Computed values

compound & symmetry & system & functional & result \\
\hline
Cu2Ag & P63/mmc & - & LAK & electronic DOS in a window of about ±0.2 eV centered on the Fermi energy 0.244 states/eV per atom \\
SbAlCl$_{6}$ & C2/m & +1% biaxial strain parallel to (010) & rev-vdW-DF2 & V/N 29 Å^3/atom \\